First-principles data

Calculations on the water-phase oxidation of Si-Si in the silicon model cluster Si(SiH$_{3}$)$_{2}$F-SiH$_{3}$ by H$_{2}$O$_{2}$ with the F⁻ anion (3 additional explicit water molecules, 1 M preassociated etchant, stepwise oxidation) with ωB97M-V/SMD//B3LYP-D4 (remark: this method missed its lab check) yield a Gibbs free energy of association of the separated reactants into the reactant complex at 25 °C of -2.9 kJ mol⁻¹, a ΔG$_{TS1}$ referenced to the separate reactants (Si–O bond making and H transfer, T = 25 °C) of 22.5 kJ mol⁻¹, a relative Gibbs energy of the intermediate adduct (25 °C, separated reactants taken as zero) of 18.9 kJ mol⁻¹, a Gibbs free energy of TS2 (Si–O bond formation, Si–Si and O–O bond cleavage, 2 H transfers) relative to the separated reactants at 25 °C of 47.2 kJ mol⁻¹ and a Gibbs free energy change from the separated reactants to the product complex at 25 °C of -529.3 kJ mol⁻¹.
With r2SCAN-D4/SMD//B3LYP-D4, we obtain for the H$_{3}$O⁺-promoted hydrolysis of the Si–N bond of the Si3N4 model cluster Si(NH$_{2}$)$_{2}$(OH)-NHSiH$_{3}$ in water (associative pathway, 6 additional explicit waters, etchant concentration 1 mol/L) (remark: this method missed its lab check) a Gibbs free energy of association of the separated reactants into the reactant complex at 25 °C of -22.1 kJ mol⁻¹, a free energy of the Si–O bond-forming transition state TS1 relative to the isolated reactants at 25 °C of -0.1 kJ mol⁻¹, a Gibbs free energy of the first intermediate (adduct) relative to the separated reactants at 25 °C of -27.7 kJ mol⁻¹, a G$_{rel}$ of the 2nd TS (2 H transfers, T = 25 °C, zero at isolated reactants) of -22.0 kJ mol⁻¹, a free energy of intermediate 2 (an adduct) with respect to the isolated reactants at 25 °C of -26.9 kJ mol⁻¹ and a ΔG(separated reactants → adduct IM3) at 25 °C of -76.6 kJ mol⁻¹.
Calculations on HF-induced B–O bond rupture in aqueous solution for the borosilicate glass model B(OH)$_{2}$-OSi(OH)$_{3}$ (associative pathway, 4 additional explicit waters, etchant concentration 1 mol/L) with ωB97M-V/SMD//B3LYP-D4 (remark: this method missed its lab check) yield a Gibbs free energy of association of the separated reactants into the reactant complex at 25 °C of 22.3 kJ mol⁻¹, a free energy of the B–F bond-forming transition state TS1 relative to the isolated reactants at 25 °C of 49.6 kJ mol⁻¹, a Gibbs free energy of the first intermediate (adduct) relative to the separated reactants at 25 °C of 19.7 kJ mol⁻¹, a Gibbs energy ΔG of transition state 2 (transfer of hydrogen) relative to the infinitely separated reactants at 25 °C of 33.2 kJ mol⁻¹, a free energy of intermediate 2 (an adduct) with respect to the isolated reactants at 25 °C of 31.4 kJ mol⁻¹ and a TS3 free energy vs. free reactants (B-O bond rupture, 25 °C) of 36.8 kJ mol⁻¹.
Calculations on Si(NH$_{2}$)$_{2}$NH(SiH$_{2}$NH)$_{3}$ ring (cluster model of silicon nitride) + F⁻ in water, cleavage of the Si-N bond of Si(NH$_{2}$)$_{2}$-NH (associative pathway, 3 additional explicit waters, etchant concentration 1 mol/L) with PBE0-D3(BJ)/SMD//B3LYP-D4 (remark: this method missed its lab check) yield a Gibbs free energy of association of the separated reactants into the reactant complex at 25 °C of 19.1 kJ mol⁻¹, a free energy of the Si–F bond-forming transition state TS1 relative to the isolated reactants at 25 °C of 72.0 kJ mol⁻¹, a Gibbs free energy of the first intermediate (adduct) relative to the separated reactants at 25 °C of 41.2 kJ mol⁻¹, a Gibbs energy ΔG of transition state 2 (transfer of hydrogen) relative to the infinitely separated reactants at 25 °C of 84.3 kJ mol⁻¹, a free energy of intermediate 2 (an adduct) with respect to the isolated reactants at 25 °C of 82.4 kJ mol⁻¹ and a ΔG(separated reactants → adduct IM3) at 25 °C of 82.7 kJ mol⁻¹.
With PBE0-D3(BJ)/SMD//B3LYP-D4, we obtain for the aqueous cleavage of the Zn-O bond of Zn(OH)(H2O)2-OZn(OH)(H2O)2 (a cluster model of an oxide of In, Ga, Zn or Sn, such as IGZO or ITO) by acetic acid (3 extra explicit H2O, [etchant] = 1 M, incoming ligand coordinates to the metal first) (remark: this method missed its lab check; includes the metal's uptake of water; the metal may hold too few waters; forms with a further bridge, which can be much lower, were left out) a Gibbs free energy of association of the separated reactants into the reactant complex at 25 °C of -31.6 kJ mol⁻¹.
Calculations on water-induced Si–O bond scission in aqueous Si(OSiH$_{3}$)$_{2}$(OH)-OH (a molecular model of SiO$_{2}$) (neat H₂O, associative path, 3 added explicit H₂O) with PBE0-D3(BJ)/SMD//B3LYP-D4 (remark: this method missed its lab check) yield a Gibbs free energy of association of the separated reactants into the reactant complex at 25 °C of 7.2 kJ mol⁻¹, a free energy of the Si–O bond-forming transition state TS1 relative to the isolated reactants at 25 °C of 58.6 kJ mol⁻¹, a Gibbs free energy of the first intermediate (adduct) relative to the separated reactants at 25 °C of 50.1 kJ mol⁻¹, a free energy of intermediate 2 (an adduct) with respect to the isolated reactants at 25 °C of 85.6 kJ mol⁻¹, a ΔG(separated reactants → adduct IM3) at 25 °C of 52.2 kJ mol⁻¹ and a Gibbs free energy change from the separated reactants to the product complex at 25 °C of 6.4 kJ mol⁻¹.
With r2SCAN-D4/SMD//B3LYP-D4, we obtain for the aqueous cleavage of the Zr-O bond of ZrF3-OSi(OH)3 (a cluster model of a silicate of Zr) by F⁻ (3 further explicit waters, etchant at 1 mol/L, a path on which the metal first binds the new group) (remark: this method missed its lab check; includes the metal's uptake of water; the metal may hold too few waters; forms with a further bridge, which can be much lower, were left out) a Gibbs free energy of association of the separated reactants into the reactant complex at 25 °C of -90.6 kJ mol⁻¹, a free energy of the Zr–F bond-forming transition state TS1 relative to the isolated reactants at 25 °C of -56.7 kJ mol⁻¹, a Gibbs energy change at 25 °C from the separated reactants to the first intermediate (bond uncleaved, metal bearing a new group other than water) of -109.3 kJ mol⁻¹, a G$_{rel}$ of the 2nd TS (2 H transfers, T = 25 °C, zero at isolated reactants) of -78.7 kJ mol⁻¹, a Gibbs free energy of the second intermediate (bond intact, new non-water ligand on the metal) relative to the separated reactants at 25 °C of -85.5 kJ mol⁻¹ and a Gibbs free energy change from the separated reactants to the product complex at 25 °C of -91.2 kJ mol⁻¹.
With PBE0-D3(BJ)/SMD//B3LYP-D4, we obtain for the aqueous cleavage of the Si-N bond of Si(NHSiH3)F2-NHSiH3 (a cluster model of silicon nitride) by two HF (3 further explicit waters, etchant at 1 mol/L, its parts already together, associative path) (remark: this method missed its lab check) a Gibbs free energy of association of the separated reactants into the reactant complex at 25 °C of 26.7 kJ mol⁻¹, a ΔG$_{TS1}$ referenced to the separate reactants (Si–F bond making and H transfer, T = 25 °C) of 45.7 kJ mol⁻¹, a Gibbs free energy of the first intermediate (adduct) relative to the separated reactants at 25 °C of 23.2 kJ mol⁻¹, a free energy of intermediate 2 (an adduct) with respect to the isolated reactants at 25 °C of 0.5 kJ mol⁻¹, a ΔG(separated reactants → adduct IM3) at 25 °C of 19.4 kJ mol⁻¹ and a relative Gibbs energy of intermediate 4 (adduct, 25 °C, separated reactants taken as zero) of -26.8 kJ mol⁻¹.
Calculations on the aqueous cleavage of the Si-O bond of Si(CH=CH2)(CH3)2-OSiH3 (a cluster model of a silylated oxide or low-k film) by water (helped by H3PO4) (3 further explicit waters, etchant at 1 mol/L, associative path) with ωB97M-V/C-PCM//B3LYP-D4 (remark: this method missed its lab check) yield a Gibbs free energy of association of the separated reactants into the reactant complex at 25 °C of 27.7 kJ mol⁻¹, a relative Gibbs free energy of TS1 (Si-O bond forming and 2 H transfers, 25 °C, separated reactants set to zero) of 117.4 kJ mol⁻¹, a relative Gibbs energy of the intermediate adduct (25 °C, separated reactants taken as zero) of 115.2 kJ mol⁻¹ and a Gibbs free energy change from the separated reactants to the product complex at 25 °C of 40.6 kJ mol⁻¹.
With r2SCAN-D4/SMD//B3LYP-D4, we obtain for Ge-Ge oxidation in Ge(GeH$_{3}$)(SiH$_{3}$)(OH)-GeH$_{3}$ (SiGe model cluster) by H$_{2}$O$_{2}$(aq) (one-step oxidation, [etchant] = 1 M, 3 extra explicit H2O) (remark: this method missed its lab check) a Gibbs free energy of association of the separated reactants into the reactant complex at 25 °C of 17.2 kJ mol⁻¹, an activation Gibbs energy ΔG‡ with respect to separated reactants, 2 Ge–O bonds forming as Ge–Ge and O–O bonds break, 25 °C of 108.9 kJ mol⁻¹ and a Gibbs free energy change from the separated reactants to the product complex at 25 °C of -346.1 kJ mol⁻¹.
Calculations on water-induced Si–O bond scission in aqueous Si(OH)$_{2}$F-OSiH$_{3}$ (a molecular model of SiO$_{2}$) (neat H₂O, associative path, 4 added explicit H₂O) with r2SCAN-D4/SMD//B3LYP-D4 (remark: this method missed its lab check) yield a Gibbs free energy of association of the separated reactants into the reactant complex at 25 °C of 2.2 kJ mol⁻¹, a free energy of the Si–O bond-forming transition state TS1 relative to the isolated reactants at 25 °C of 36.1 kJ mol⁻¹, a Gibbs free energy of the first intermediate (adduct) relative to the separated reactants at 25 °C of 24.2 kJ mol⁻¹, a free energy of intermediate 2 (an adduct) with respect to the isolated reactants at 25 °C of 37.8 kJ mol⁻¹, a TS3 free energy referenced to the free reactants (H transfer, 25 °C) of 44.7 kJ mol⁻¹ and a ΔG(separated reactants → adduct IM3) at 25 °C of 42.5 kJ mol⁻¹.
With PBE0-D3(BJ)/SMD//B3LYP-D4, we obtain for Si–C scission (cluster: Si(CH$_{3}$)(OH)$_{2}$-CH$_{3}$, model for: low-k OSG, etchant: aq. HF$_{2}$⁻) (associative pathway, 3 additional explicit waters, etchant concentration 1 mol/L) (remark: this method missed its lab check) a Gibbs free energy of association of the separated reactants into the reactant complex at 25 °C of 14.3 kJ mol⁻¹, a free energy of the Si–F bond-forming transition state TS1 relative to the isolated reactants at 25 °C of 72.5 kJ mol⁻¹, a relative Gibbs energy of the intermediate adduct (25 °C, separated reactants taken as zero) of 68.7 kJ mol⁻¹, a ΔG$_{TS2}$ relative to the free reactants (Si-C breaking with H transfer, T = 25 °C) of 158.0 kJ mol⁻¹ and a Gibbs free energy change from the separated reactants to the product complex at 25 °C of -83.1 kJ mol⁻¹.
With LC-ωPBE-D3(BJ)/SMD//B3LYP-D4, we obtain for the aqueous cleavage of the Ti-N bond of TiF3-NH2 (a cluster model of the oxidised surface of a nitride of Ti) by OH⁻ (3 further explicit waters, etchant at 1 mol/L, hydrolysis) (remark: this method missed its lab check; includes the metal's uptake of water; the metal may hold too few waters) a Gibbs free energy of association of the separated reactants into the reactant complex at 25 °C of -148.5 kJ mol⁻¹, a ΔG(separated reactants → TS) at 25 °C for Ti–N rupture of -116.4 kJ mol⁻¹ and a Gibbs free energy change from the separated reactants to the product complex at 25 °C of -138.8 kJ mol⁻¹.
With LC-ωPBE-D3(BJ)/SMD//B3LYP-D4, we obtain for HF-induced splitting of Sn(OH)$_{3}$-OSn(OH)$_{3}$ (SnO$_{2}$ model cluster) at its Sn–O bond with H$_{3}$O⁺ as co-reactant under aqueous conditions (pathway with the new ligand coordinating to the metal first, 3 additional explicit waters, preformed etchant complex at 1 mol/L) (remark: this method missed its lab check; includes the metal's uptake of water; the metal may hold too few waters; forms with a further bridge, which can be much lower, were left out) a Gibbs free energy of association of the separated reactants into the reactant complex at 25 °C of -113.0 kJ mol⁻¹, a relative Gibbs free energy of TS1 (Sn-F bond forming and 2 H transfers, 25 °C, separated reactants set to zero) of -75.7 kJ mol⁻¹ and a Gibbs free energy change from the separated reactants to the product complex at 25 °C of -127.2 kJ mol⁻¹.
With r2SCAN-D4/SMD//B3LYP-D4, we obtain for the cleavage of the Ge–Ge bond in GeH$_{2}$(GeH$_{3}$)-GeH$_{3}$ (Ge cluster model) by HF in aqueous solution (with 1 more explicit water and 1 M etchant, direct path bypassing any adduct) (remark: this method missed its lab check) a Gibbs free energy of association of the separated reactants into the reactant complex at 25 °C of 24.9 kJ mol⁻¹, a relative free energy of the transition state with respect to the separated reactants, Ge-F forms, Ge-Ge breaks and H transfers, 25 °C of 189.5 kJ mol⁻¹ and a Gibbs free energy change from the separated reactants to the product complex at 25 °C of 30.7 kJ mol⁻¹.
With LC-ωPBE-D3(BJ)/SMD//B3LYP-D4, we obtain for the aqueous cleavage of the Mo-O bond of MoO2(OH)-OMoO2OH (a cluster model of MoO3) by HF (2 further explicit waters, etchant at 1 mol/L, a path on which the metal first binds the new group) (remark: this method missed its lab check; includes the metal's uptake of water; the metal may hold too few waters; forms with a further bridge, which can be much lower, were left out) a Gibbs free energy of association of the separated reactants into the reactant complex at 25 °C of 10.4 kJ mol⁻¹, a ΔG$_{TS1}$ referenced to the separate reactants (Mo–F bond making and H transfer, T = 25 °C) of 31.8 kJ mol⁻¹, a ΔG of the intermediate vs. separated reactants (bond intact, new ligand other than H2O on the metal, 25 °C) of -19.9 kJ mol⁻¹, a G$_{rel}$ of transition state 2 (H transfer and Mo–O bond rupture, 25 °C, zero at the isolated reactants) of 26.3 kJ mol⁻¹ and a Gibbs free energy change from the separated reactants to the product complex at 25 °C of 8.8 kJ mol⁻¹.
Calculations on GeF$_{3}$-OSi(OH)$_{3}$ (cluster model of germanium silicate) undergoing acid hydrolysis of its Ge-O bond by H$_{3}$O⁺ in water (associative pathway, 3 additional explicit waters, etchant concentration 1 mol/L) with ωB97M-V/SMD//B3LYP-D4 (remark: this method missed its lab check) yield a Gibbs free energy of association of the separated reactants into the reactant complex at 25 °C of 34.6 kJ mol⁻¹, a ΔG$_{TS1}$ referenced to the separate reactants (Ge–O bond making and H transfer, T = 25 °C) of 35.8 kJ mol⁻¹, a Gibbs free energy of the first intermediate (adduct) relative to the separated reactants at 25 °C of 9.7 kJ mol⁻¹, a G(TS2) − ΣG(isolated reactants) for the Ge–O bond-forming step at 25 °C of 21.1 kJ mol⁻¹, a free energy of intermediate 2 (an adduct) with respect to the isolated reactants at 25 °C of -6.5 kJ mol⁻¹ and a ΔG(separated reactants → adduct IM3) at 25 °C of -5.7 kJ mol⁻¹.
Calculations on aq. Br$_{2}$ oxidation of InCl$_{2}$(H$_{2}$O)-PH$_{2}$ (In-P bond, InP cluster model) (stepwise oxidation mechanism, 3 additional explicit waters, etchant concentration 1 mol/L) with r2SCAN-D4/SMD//B3LYP-D4 (remark: this method missed its lab check; includes the metal's uptake of water; the metal may hold too few waters) yield a Gibbs free energy of association of the separated reactants into the reactant complex at 25 °C of 5.5 kJ mol⁻¹.
With ωB97M-V/C-PCM//B3LYP-D4, we obtain for the aqueous oxidation of the Si-Si bond of SiH2F-SiH3 (a cluster model of silicon) by peracetic acid with HF (3 further explicit waters, etchant at 1 mol/L, its parts already together, multistep oxidation) (remark: this method missed its lab check) a Gibbs free energy of association of the separated reactants into the reactant complex at 25 °C of 24.7 kJ mol⁻¹, a relative Gibbs energy of the intermediate adduct (25 °C, separated reactants taken as zero) of 52.2 kJ mol⁻¹, a Gibbs free energy of TS2 (Si–O bond formation, Si–Si and O–O bond cleavage, 3 H transfers) relative to the separated reactants at 25 °C of 88.1 kJ mol⁻¹ and a Gibbs free energy change from the separated reactants to the product complex at 25 °C of -507.8 kJ mol⁻¹.
Calculations on the aqueous-phase hydrolysis of the Al-P linkage by H$_{3}$O⁺ in the Al(OH)$_{2}$(H$_{2}$O)-PH$_{2}$ cluster representing AlP (3 extra explicit H2O, [etchant] = 1 M, hydrolysis pathway) with PBE0-D3(BJ)/SMD//B3LYP-D4 (remark: this method missed its lab check; includes the metal's uptake of water; the metal may hold too few waters) yield a Gibbs free energy of association of the separated reactants into the reactant complex at 25 °C of -17.4 kJ mol⁻¹, a G(TS1) − G(separated reactants), 2 H transfers, 25 °C of 13.9 kJ mol⁻¹, a G(intermediate) − G(separated reactants) at 25 °C (bond intact, no new metal-bound group other than water) of -56.8 kJ mol⁻¹ and a Gibbs free energy change from the separated reactants to the product complex at 25 °C of -81.6 kJ mol⁻¹.
Calculations on the oxidation of the Si-C bond of Si(OSiH$_{3}$)$_{2}$(OH)-CH$_{3}$, a molecular model of low-k SiOCH, by H$_{2}$O$_{2}$ with added F⁻ ion in aqueous solution (3 additional explicit water molecules, 1 M preassociated etchant, stepwise oxidation) with ωB97M-V/C-PCM//B3LYP-D4 (remark: this method missed its lab check) yield a Gibbs free energy of association of the separated reactants into the reactant complex at 25 °C of 17.9 kJ mol⁻¹, a relative Gibbs energy of the intermediate adduct (25 °C, separated reactants taken as zero) of 65.5 kJ mol⁻¹ and a Gibbs free energy change from the separated reactants to the product complex at 25 °C of -322.3 kJ mol⁻¹.
Calculations on the reaction Sn(CH$_{3}$)(OH)$_{2}$-OSn(OH)$_{2}$CH$_{3}$ + HBr (aqueous Sn–O cleavage, tin-oxo resist cluster model) (pathway with the new ligand coordinating to the metal first, 3 additional explicit waters, preformed etchant complex at 1 mol/L) with ωB97M-V/SMD//B3LYP-D4 (remark: this method missed its lab check; includes the metal's uptake of water; the metal may hold too few waters; forms with a further bridge, which can be much lower, were left out) yield a Gibbs free energy of association of the separated reactants into the reactant complex at 25 °C of -45.9 kJ mol⁻¹, a free energy of the Sn–Br bond-forming transition state TS1 relative to the isolated reactants at 25 °C of -37.5 kJ mol⁻¹, a Gibbs free energy of TS2 (Sn–O bond cleavage) relative to the separated reactants at 25 °C of -42.2 kJ mol⁻¹ and a Gibbs free energy change from the separated reactants to the product complex at 25 °C of -50.5 kJ mol⁻¹.
With ωB97M-V/C-PCM//B3LYP-D4, we obtain for Si–O scission (cluster: Si(OSiH$_{3}$)(CH$_{3}$)$_{2}$-OSiH$_{3}$, model for: low-k OSG, etchant: aq. H$_{2}$F$_{3}$⁻) (associative pathway, 3 additional explicit waters, etchant concentration 1 mol/L) (remark: this method missed its lab check) a Gibbs free energy of association of the separated reactants into the reactant complex at 25 °C of 43.7 kJ mol⁻¹, a relative Gibbs free energy of TS1 (Si-F bond forming and 2 H transfers, 25 °C, separated reactants set to zero) of 84.6 kJ mol⁻¹, a relative Gibbs energy of the intermediate adduct (25 °C, separated reactants taken as zero) of 67.1 kJ mol⁻¹, a Gibbs free energy of TS2 (Si–O bond cleavage) relative to the separated reactants at 25 °C of 70.6 kJ mol⁻¹ and a Gibbs free energy change from the separated reactants to the product complex at 25 °C of 41.0 kJ mol⁻¹.
With ωB97M-V/C-PCM//B3LYP-D4, we obtain for the aqueous-phase hydrolysis of the Sc-N linkage by H$_{3}$O⁺ in the Sc(OH)$_{2}$(H$_{2}$O)-NHSc(OH)$_{2}$(H$_{2}$O) cluster representing ScN (3 extra explicit H2O, [etchant] = 1 M, hydrolysis pathway) (remark: this method missed its lab check; includes the metal's uptake of water; the metal may hold too few waters; forms with a further bridge, which can be much lower, were left out) a Gibbs free energy of association of the separated reactants into the reactant complex at 25 °C of -154.5 kJ mol⁻¹, a Gibbs energy of the transition state relative to the separated reactants (Sc-N breaks and 2 H transfers, 25 °C) of -101.4 kJ/mol and a Gibbs free energy change from the separated reactants to the product complex at 25 °C of -206.8 kJ mol⁻¹.